Within TASK on r2SCAN geometries, InGaZnO4 (R3m) containing 3.1×10²¹ cm⁻³ of Zr_In defects (25% of In sites) (crystal with Ga and Zn in separate layers, periodic array of neutral dopants, at the undoped r2SCAN lattice, no spin-orbit coupling) (remark: the same calculation in HSE06 missed its lab check; the Fermi level is uncertain) is found to have a Fermi level above the valence band edge of 4.474 eV and a rise of the absorption edge of 1.812 eV.